Ru thermal ALD process Ru3(CO)12/O3/H2 on Ru(0001), doses: 10 Pa for 2 s then 100 Pa for 10 s then 100 Pa for 10 s, with 5 s purges / a mean-field microkinetic model on r2SCAN+rVV10//rev-vdW-DF2 (worse than guessing on published processes) (remark: this model missed its lab check; the model has no sink for the precursor's carbon, so any that stays limits growth; unlimited, CVD-like growth from an endless supply of gas, with solid C favoured) / net growth per cycle of ruthenium at a deposition temperature of 300 °C: 22000 atoms/nm² / net growth per cycle of ruthenium at a deposition temperature of 400 °C: 220000 atoms/nm²
thermal ALD of RuSi on Ru/Si-terminated CsCl-type RuSi(110) from Ru(EtCp)2, then SiH4, then H2, doses: 10 Pa for 2 s then 100 Pa for 10 s then 100 Pa for 10 s, with 5 s purges / a mean-field microkinetic model on RPBE//rev-vdW-DF2 (worse than guessing on published processes) (remark: this model missed its lab check; growth from the precursor alone may be false; the model has no sink for the precursor's carbon, so any that stays limits growth; no growth of RuSi; that may be false, as this functional puts deposition too far uphill) / net growth per cycle of ruthenium at a deposition temperature of 400 °C: 0.00 atoms/nm² / net growth per cycle of silicon at a deposition temperature of 400 °C: 0.00 atoms/nm²